PBEsol on rescaled r2SCAN geometries gives S trapped at a vacancy of Ti in TiSi2 [Fddd] (remark: not checked against measurements) a log10 of the vacancy-to-host-atom ratio at which half of the sulfur is trapped at 100 °C of -36.8, a log10 of the vacancy-to-host-atom ratio at which half of the sulfur is trapped at 400 °C of -20.8 and a log10 of the vacancy-to-host-atom ratio at which half of the sulfur is trapped at 800 °C of -13.3.
transition-state theory on optB88-vdW//r2SCAN+rVV10 (no better than guessing on published processes) gives the initial uptake of Mo(C6H6)2 with no inhibitor on bare Pt(111) vs. a-SiO₂ (4.1 OH/nm²) (p_precursor = 10 Pa) (remark: r2SCAN+rVV10 missed its lab check on sticking probabilities; first steps on ideal surfaces, not a film's selectivity; one patch of a glass that a learned potential made; the limits are for a further step that takes 1 s or no time; the slab has a lower form; this approach missed its lab check on selectivity; uptake on Pt(111) may be too high; uptake on SiO2 may be too low) a lower bound on log10 of the ratio of uptake rates, Pt(111) to SiO₂, at 150 °C of 0.0, a lower bound on log10 of the ratio of uptake rates, Pt(111) to SiO₂, at 250 °C of 0.5, a lower bound on log10 of the ratio of uptake rates, Pt(111) to SiO₂, at 350 °C of 1.0, an upper limit of log10 of the uptake rate on Pt(111) over that on SiO₂ at 150 °C of 3.4, an upper limit of log10 of the uptake rate on Pt(111) over that on SiO₂ at 250 °C of 6.2 and an upper limit of log10 of the uptake rate on Pt(111) over that on SiO₂ at 350 °C of 8.1.